DFT results

1. AcHgBi2 in #123: r2SCAN+rVV10 Wulff shape elongation 1.08, equilibrium morphology flatness 1, average surface energy γ_avg of the Wulff particle 0.67 J/m2, 5 nm particle formation energy -0.474 eV per atom, sphericity Ψ of the equilibrium particle shape 0.94
2. zinc titanium nitride (ZnTiN2) in #33: r2SCAN equilibrium morphology flatness 1.02, average surface energy γ_avg of the Wulff particle 1.894 J/m2
3. Fe3Ir5 in #65, (021)-oriented surface: r2SCAN surface energy 2.8 J/m2
4. half-Heusler MgNiSb in F-43m, temperature: 300: Boltzmann equation in r2SCAN mean fractional phonon linewidth at T = 300 K from r²SCAN Boltzmann transport calculations 1.43 %, proportion of κL due to wave-like phonon tunnelling at 300 K (Boltzmann equation, r2SCAN) 0.54 %
5. 6H-perovskite Ba3ZnSb2O9: r2SCAN heat of formation -2.3 eV per atom
6. Sr3Cu4Ge4 in #71: r2SCAN elastic shear modulus 37 GPa, Young's modulus 94 GPa
7. CrGeSbO6 in #113: HSE06 heat of formation -1.7 eV per atom
8. chromium(III) tantalate (CrTaO4) in #109, ion: H, by: interstitial, directions: 3: a learned potential (on structures that it relaxed and DFT didn't) MLIP hydrogen interstitial migration energy for three-dimensional diffusion 1.132 eV
9. Ni7PtSi8 in #2, (11-2)-oriented surface, spin polarisation off: r2SCAN+rVV10 workfunction 5.2 eV
10. brannerite-type cadmium metavanadate in #12, (10-1)-oriented surface: r2SCAN+rVV10 surface energy 0.7 J/m2
11. α-magnesium dihydride, (101)-oriented surface: r2SCAN surface energy 0.7 J/m2
12. ZrCu2Si2 in #139: r2SCAN (remark: −0.22 eV on another face) r2SCAN-calculated hydrogen adsorption energy ΔE_H -0.60 eV
13. In2GeS in #122, (110)-oriented surface: r2SCAN+rVV10 ionization energy 5.0 eV
14. Y16Bi15CoO48 in #1: r2SCAN (remark: the magnetic order is undecided) largest site-resolved magnetic moment 2.72 μ_B, saturation magnetisation μ_0M_s 0.04 T, energy gain of the FM state over the most stable alternative spin configuration 0.0 meV per magnetic atom
15. alpha-TiPt: r2SCAN density 13.04 g cm⁻³, energy above the lowest-energy combination of other phases 7 meV/atom, Fermi-level density of states 0.75 per eV per atom
16. Mg2TeSe in #160, N interstitial (N_i): the study of a defect (r2SCAN+rVV10, against HSE06's band edges) defect formation enthalpy at mid-gap EF under the growth conditions most favourable to the defect 3.38 eV, interstitial E_f at EF = Eg/2 (elemental chemical potential) 2.35 eV